Simulation summary

formula  system  theory  remark  result
amorphous HfO2 with 6.7 OH per nm²  reaction [C4H4N]* + HfCp(NMe2)3 → NMe2* + [C4H4N]Hf(C5H5)(NMe2)2 (HfCp(NMe2)3 = (cyclopentadienyl)tris(dimethylamido)hafnium) at a full inhibitor layer of pyrrole (bound by pyrrole + OH* → C4H4N* + H2O; 3.3 per nm²), less one molecule per cell,, 1.19 nm² cell, gas at 10 Pa  transition-state theory on ωB97M-V//r2SCAN+rVV10  not checked against measurements; from a constrained structure, not a true saddle; one patch of a glass that a learned potential made; with estimated vibrations  common logarithm of the net per-site reaction rate in s⁻¹ at 150 °C, competition from other reactions ignored -2.5; common logarithm of the net per-site reaction rate in s⁻¹ at 250 °C, competition from other reactions ignored -1.8; common logarithm of the net per-site reaction rate in s⁻¹ at 350 °C, competition from other reactions ignored -2.2
amorphous Si3N4 surface with 4.3 NH2 nm⁻² and 4.3 NH nm⁻²  reaction [C2H3O2]* + HfCp2Me2 → Me* + [C2H3O2]Hf(C5H5)2Me (HfCp2Me2 = bis(cyclopentadienyl)dimethylhafnium) at a full inhibitor layer of acetic acid (bound by AcOH + NH2* → C2H3O2* + NH3; 4.3 per nm²), less one molecule per cell,, cell footprint 1.16 nm², gas pressure set to 10 Pa  transition-state theory on rev-vdW-DF2//r2SCAN+rVV10  not checked against measurements; its edge-sharing tetrahedra may be unusually reactive; one patch of a glass that a learned potential made; the slab has a lower form; with estimated vibrations  common logarithm of the net per-site reaction rate in s⁻¹ at 150 °C, competition from other reactions ignored -19.5; common logarithm of the net per-site reaction rate in s⁻¹ at 250 °C, competition from other reactions ignored -16.4; common logarithm of the net per-site reaction rate in s⁻¹ at 350 °C, competition from other reactions ignored -14.3
bare Ru(0001) slab  reaction HfCp(NMe2)3 → C11H22HfN3* + H* (by C-H scission; HfCp(NMe2)3 = (cyclopentadienyl)tris(dimethylamido)hafnium) at a full inhibitor layer of acetylacetone (enol) (bound by Hacac → C5H7O2* + ½ H2; 2.5 per nm²), cell footprint 1.57 nm², gas pressure set to 10 Pa  transition-state theory on rev-vdW-DF2//r2SCAN+rVV10  not checked against measurements; assumes that the H is carried off; the inhibitors move aside, over an unknown barrier; with estimated vibrations  common logarithm of the net per-site reaction rate in s⁻¹ at 150 °C, competition from other reactions ignored -12.3; common logarithm of the net per-site reaction rate in s⁻¹ at 250 °C, competition from other reactions ignored -11.3; common logarithm of the net per-site reaction rate in s⁻¹ at 350 °C, competition from other reactions ignored -10.6
a-SiO2 (4.1 OH/nm²)  reaction O-H* + Hf(NEtMe)4 → O-Hf(NEtMe)3* + HNEtMe (Hf(NEtMe)4 = tetrakis(ethylmethylamido)hafnium) at a full inhibitor layer of butylphosphonic acid (bound by BuPO3H2 + OH* → PC4H10O3* + H2O; 3.4 per nm²), cell footprint 1.45 nm², gas pressure set to 10 Pa  transition-state theory on r2SCAN+rVV10  not checked against measurements; from a constrained structure, not a true saddle; one patch of a glass that a learned potential made; the final products' energy is unknown; the slab has a lower form; with estimated vibrations  common logarithm of the net per-site reaction rate in s⁻¹ at 150 °C, competition from other reactions ignored -60.3; common logarithm of the net per-site reaction rate in s⁻¹ at 250 °C, competition from other reactions ignored -50.3; common logarithm of the net per-site reaction rate in s⁻¹ at 350 °C, competition from other reactions ignored -43.5
bare Cu(111) slab  reaction Hf(NEtMe)4 → C12H31HfN4* + H* (by C-H scission; Hf(NEtMe)4 = tetrakis(ethylmethylamido)hafnium) at a full inhibitor layer of pyridine (bound by pyridine → C5H4N* + ½ H2; 4.7 per nm²), less one molecule per cell,, cell footprint 1.48 nm², gas pressure set to 10 Pa  transition-state theory on r2SCAN+rVV10  not checked against measurements; assumes that the H is carried off; with estimated vibrations  common logarithm of the net per-site reaction rate in s⁻¹ at 150 °C, competition from other reactions ignored -11.7; common logarithm of the net per-site reaction rate in s⁻¹ at 250 °C, competition from other reactions ignored -10.3; common logarithm of the net per-site reaction rate in s⁻¹ at 350 °C, competition from other reactions ignored -9.3
a-Al2O3 (7.2 OH/nm²)  reaction O-H* + Mo(NtBu)2(NMe2)2 → O-Mo(NtBu)2(NMe2)* + HNMe2 (Mo(NtBu)2(NMe2)2 = bis(tert-butylimido)bis(dimethylamido)molybdenum) at a full inhibitor layer of butylphosphonic acid (bound by BuPO3H2 + OH* → PC4H10O3* + H2O; 5.4 per nm²), cell footprint 1.11 nm², gas pressure set to 10 Pa  transition-state theory on HSE06-D3(BJ)//r2SCAN+rVV10  not checked against measurements; crowded by its periodic images; from a constrained structure, not a true saddle; one patch of a glass that a learned potential made; the final products' energy is unknown; the reference layer relaxed to a lower form; the slab has a lower form; with estimated vibrations  common logarithm of the net per-site reaction rate in s⁻¹ at 150 °C, competition from other reactions ignored -216.1; common logarithm of the net per-site reaction rate in s⁻¹ at 250 °C, competition from other reactions ignored -175.9; common logarithm of the net per-site reaction rate in s⁻¹ at 350 °C, competition from other reactions ignored -148.5
bare TiN(100)  reaction [C2H5O]* + MoOCl4 → Cl* + [C2H5O]MoOCl3 at a full inhibitor layer of ethanol (bound by EtOH → C2H5O* + ½ H2; 6.7 per nm²), less one molecule per cell,, 1.78 nm² cell, gas at 10 Pa  transition-state theory on optB88-vdW//r2SCAN+rVV10  not checked against measurements; no saddle was found; the adsorbed product is only the whole precursor, with a bridging ligand; the products lie above the transition state; with estimated vibrations  common logarithm of the net per-site reaction rate in s⁻¹ at 250 °C, competition from other reactions ignored -1.6; common logarithm of the net per-site reaction rate in s⁻¹ at 400 °C, competition from other reactions ignored 3.2; common logarithm of the net per-site reaction rate in s⁻¹ at 550 °C, competition from other reactions ignored 4.1
bare W(110) slab  reaction Mo(NtBu)2(NMe2)2 → Mo(NtBu)(NMe2)2* + NtBu* (Mo(NtBu)2(NMe2)2 = bis(tert-butylimido)bis(dimethylamido)molybdenum) at a full inhibitor layer of butanethiol (bound by BuSH → C4H9* + S* + ½ H2; 2.7 per nm²), cell footprint 1.48 nm², gas pressure set to 10 Pa  transition-state theory on r2SCAN+rVV10  not checked against measurements; from a constrained structure, not a true saddle; the inhibitors move aside, over an unknown barrier; the product can fall back, so it assumes a further step that takes 1 s; with estimated vibrations  common logarithm of the net per-site reaction rate in s⁻¹ at 150 °C, competition from other reactions ignored -31.8; common logarithm of the net per-site reaction rate in s⁻¹ at 250 °C, competition from other reactions ignored -29.5; common logarithm of the net per-site reaction rate in s⁻¹ at 350 °C, competition from other reactions ignored -27.9
H-passivated 4H-SiC(0001) with one H atom per top-layer Si  reaction Si-H* + MoOCl4 → Si-MoOCl3* + HCl, cell footprint 0.98 nm², gas pressure set to 10 Pa  transition-state theory on rev-vdW-DF2//r2SCAN+rVV10  this method missed its lab check on sticking probabilities; a lower path may exist; a spin crossing wasn't calculated; a structure isn't fully relaxed; an electron probably moves on adsorption; on the hexagonally stacked one of this polytype's two terraces; the product isn't quite the equation's; with estimated vibrations  common logarithm of the net per-site reaction rate in s⁻¹ at 150 °C, competition from other reactions ignored -26.6; common logarithm of the net per-site reaction rate in s⁻¹ at 250 °C, competition from other reactions ignored -21.7; common logarithm of the net per-site reaction rate in s⁻¹ at 350 °C, competition from other reactions ignored -18.3; common logarithm of the net per-site reaction rate in s⁻¹ at 450 °C, competition from other reactions ignored -15.9
Cu native-oxide surrogate, Cu2O(100) with 5.6 bridging OH per square nanometer  reaction O-H* + MoCl5 → O-MoCl4* + HCl at a full inhibitor layer of acetic acid (bound by AcOH + OH* → C2H3O2* + H2O; 5.6 per nm²), less one molecule per cell,, cell footprint 1.43 nm², gas pressure set to 10 Pa  transition-state theory on rev-vdW-DF2//r2SCAN+rVV10  not checked against measurements; an unconfirmed saddle; the separated products may be too high; with estimated vibrations  common logarithm of the net per-site reaction rate in s⁻¹ at 250 °C, competition from other reactions ignored -3.6; common logarithm of the net per-site reaction rate in s⁻¹ at 400 °C, competition from other reactions ignored -3.0; common logarithm of the net per-site reaction rate in s⁻¹ at 550 °C, competition from other reactions ignored -2.5
bare Co(0001)  reaction [C2H5O]* + MoO2Cl2 → Cl* + [C2H5O]MoO2Cl* at a full inhibitor layer of ethanol (bound by EtOH → C2H5O* + ½ H2; 5.4 per nm²), less one molecule per cell,, 1.47 nm² cell, gas at 10 Pa  transition-state theory on rev-vdW-DF2//r2SCAN+rVV10  not checked against measurements; a lower path may exist; from a constrained structure, not a true saddle; the reference layer relaxed to a lower form; the top may be a constrained point on the way into the layer; with estimated vibrations  common logarithm of the net per-site reaction rate in s⁻¹ at 250 °C, competition from other reactions ignored -3.9; common logarithm of the net per-site reaction rate in s⁻¹ at 400 °C, competition from other reactions ignored -0.2; common logarithm of the net per-site reaction rate in s⁻¹ at 550 °C, competition from other reactions ignored 0.2
bare Mo(110) slab  reaction Mo(NMe2)4 → Mo(NMe2)3* + NMe2* (Mo(NMe2)4 = tetrakis(dimethylamido)molybdenum) at a full inhibitor layer of (dimethylamino)trimethylsilane (bound by SiMe3(NMe2) → SiC5H14N* + ½ H2; 2.0 per nm²), cell footprint 1.54 nm², gas pressure set to 10 Pa  transition-state theory on optB88-vdW//r2SCAN+rVV10  not checked against measurements; a structure isn't fully relaxed; from a constrained structure, not a true saddle; the final products' energy is unknown; the inhibitors move aside, over an unknown barrier; the top may be a constrained point on the way into the layer; with estimated vibrations  common logarithm of the net per-site reaction rate in s⁻¹ at 150 °C, competition from other reactions ignored -39.1; common logarithm of the net per-site reaction rate in s⁻¹ at 250 °C, competition from other reactions ignored -32.6; common logarithm of the net per-site reaction rate in s⁻¹ at 350 °C, competition from other reactions ignored -28.1